pristine MgO (100) facet, surface Mg atom (bonded to 5 O, and to Cl of the adsorbate; 0.1 Å above the adsorbate-free surface's top heavy atom; one of 4 alike) beside intact adsorbed SiCl4, coverage 0.71 per nm²
functional: HSE06 ΔSCF on r2SCAN+rVV10 geometries
remark: its lab check passed, but had no case like this; a bond of the surface opens
ΔE_B(Mg 2p3/2) relative to the substrate line: 0.91 eV